Calculated properties

compound  space group  system  theory  remark  result
Ir(acac)3-based thermal ALD of iridium on iridium (111) with HCOOH as the reactant gas  -  doses: 10 Pa for 2 s then 100 Pa for 10 s, with 5 s purges, acac: acetylacetonate  a mean-field microkinetic model on r²SCAN+rVV10//rev-vdW-DF2 (worse than guessing on published processes)  this model missed its lab check; the model has no sink for the precursor's carbon, so any that stays limits growth; no growth of Ir, with solid C favoured; that may be false, as this functional puts deposition too far uphill; not yet steady  net Ir GPC at 200 °C 0.00 atoms/nm²
gaseous RhI4  -  name: rhodium tetraiodide  PBE0-D3(BJ)//ωB97X-D3(BJ)  not checked against measurements  ionisation energy (vertical) 8.53 eV
added oxygen atom in amorphous Ti37Al27C36  -  in one cell, at the highest saddle of the easiest endless path, with nearby atoms Al 1.80, Al 1.87, Ti 1.96, Ti 2.46 Å away, without zero-point energy  r²SCAN  not checked against measurements; the glass itself settled at a site, which makes this unsure; a site's energy may be too low, if the glass itself settled; a most stable site has a host atom moved to another place, and a lower one may have been missed; for H in metallic glasses such barriers are mostly above the measured ones; a learned potential made the glass  E_a for diffusion 1.37 eV
the gas-phase reaction [LuF3]2 → 2 LuF3  -  -  a collision-limit estimate on PBE0-D3(BJ)  not checked against measurements  upper-limit estimate of log10(k_∞ / s⁻¹) at T = 200 °C -10.0; upper-limit estimate of log10(k_∞ / s⁻¹) at T = 300 °C -5.0; upper-limit estimate of log10(k_∞ / s⁻¹) at T = 400 °C -1.5
gas-phase reaction AsH2(NHMe) → AsH3 + HN=CH2  -  -  r²SCAN-D4//PBE0-D3(BJ)  not checked against measurements  single-step enthalpy barrier at 298 K 242.0 kJ mol⁻¹
yttrium-doped Hf0.5Zr0.5O2 in the polar Pca2_1 phase, Y on 6.25% of cation sites with compensating V_O on 1.56% of O sites  -  one Hf15Zr15Y2O63 quasi-random supercell as a single-domain (001) film, equibiaxial strain of +3%, Voigt axes set with 1 on the long axis and 3 on the polarization vector counted from the fluorite structure  DFT-LDA  not checked against measurements  effective piezoelectric coefficient d33,f of a clamped film along the film normal -7.13 pm/V
C2H5* → CH3* + CH2* step on ruthenium/silicon-terminated CsCl-type RuSi(110)  -  -  harmonic transition-state theory on RPBE//rev-vdW-DF2  -  log10(k_f/s⁻¹) at 200 °C -8.6; log10(k_f/s⁻¹) at 300 °C -4.9; log10(k_f/s⁻¹) at 400 °C -2.3; log10(k_rev/s⁻¹) at 300 °C, per site at unit coverages 3.0
gas-phase dissociative ionization e⁻ + GaCl3(py) → GaCl2(py) + Cl⁺ + 2 e⁻  -  py: pyridine  ωB97M-V//ωB97X-D3(BJ)  not checked against measurements  thermochemical threshold at 0 K 17.49 eV
[WO2(C3H3O4)(OH)(H2O)] in water  -  distorted octahedral, singlet, ligand bound by 2 carboxyl O, protonated at carboxyl O; ligand, in any protonation state: malonate  ωB97M-V/SMD//B3LYP-D4 with no outer waters  -  W partial atomic charge (IAO) 2.05 e; intrinsic atomic orbital charge on the malonate ligand -0.43 e; ⟨q_IAO(O_oxo)⟩ -0.69 e; IAO charge on the water ligand 0.15 e; IAO partial charge of the OH ligand -0.39 e; intrinsic atomic orbital (IAO) charge of the most positive hydrogen 0.445 e
cleavage of the Ti–O bond by aqueous F⁻ in the Ti(OH)2F-OTi(OH)3 cluster model of TiO2  -  3 extra explicit H2O, [etchant] = 1 M, incoming ligand coordinates to the metal first  ωB97M-V/SMD//B3LYP-D4  this method missed its lab check; the change with temperature is unreliable; the metal has fewer neighbors than in many solids, so may react far more easily than its film; the metal may hold too few waters; ωB97M-V's barriers on metals are below measured ones; forms with a further bridge, which can be much lower, were left out  ΔG‡(80 °C, largest rise from reactants or any earlier minimum) 46.6 kJ mol⁻¹; log10(k_Eyring/s⁻¹) per bond at 80 °C with 1 mol/L etchant 6.0
alpha-quartz SiO2  P3221  As on Si's site next to N on O's site, charge +1, C1 symmetry, local vibrational mode: the only one, an asymmetric Si-N-As stretch, in a phonon gap  r²SCAN  -  fractional contribution of the defect's nitrogen atom to the kinetic energy of the mode 0.75; mode KE fraction on one Si (1.76 Å from defect N) 0.10; normalized kinetic energy distribution (KED) weight in the mode for a neighboring As atom 1.76 Å away from the defect's N 0.06; angle of the mode eigenvector to the crystallographic c axis at the defect's nitrogen atom 54 deg
Ni3Al  Pm-3m, #221  oxygen trapped by the aluminum vacancy, O neighboring 4 Ni and 1 Al, vacancy creation included, reference states: O2(g) for added O, elemental aluminum for removed Al  PBEsol on rescaled r²SCAN geometries  not checked against measurements; run without spin, though r2SCAN would give the crystal moments  solution energy E_sol excluding zero-point energy 2.48 eV; energy of dissolution (r2SCAN ZPVE included) 2.52 eV
NiCl2* + H* -> NiCl* + HCl* step on the Si-terminated NiSi2(111) slab  -  -  r²SCAN+rVV10//rev-vdW-DF2  the same calculation in rev-vdW-DF2 missed its lab check  reaction barrier referenced to the separately adsorbed reactants 1.79 eV
a-InGaZnO4 cooled at a rate of 3 × 10¹² K/s  -  Zn atom (bonded to 4 O; 3.69 Å from the defect) at interstitial H (charge -1; as a hydroxyl; nearest metals Zn at 2.2 Å, In at 2.6 Å, Ga at 2.6 Å, In at 2.7 Å and In at 2.8 Å)  LAK on r²SCAN geometries  such values missed their lab check; a learned potential made the glass; metals trap two of the electrons, and in HSE06 such forms are almost never as stable as charge +1; includes a lasting rearrangement of the glass  QCC C_Q for Zn-67 14.8 MHz
hexagonal BN  -  Hf replacing B  r²SCAN+rVV10 with HSE06 band edges  spin-orbit coupling matters here, and is left out; less sure for a partly filled d or f shell; the host's gap may be too narrow; this method missed its lab check  ε(0/1+) − E_v 3.86 eV; E_c − ε(0/1+) 1.66 eV; ε(1-/0) − E_v 4.68 eV; E_c − ε(1-/0) 0.83 eV
separation of Rh(OAc)⁺ into Rh⁺ and OAc fragments in vacuum  -  -  ωB97M-V//ωB97X-D3(BJ)  not checked against measurements; an atom's spin-orbit lowering may be too small  D(0 K) 3.06 eV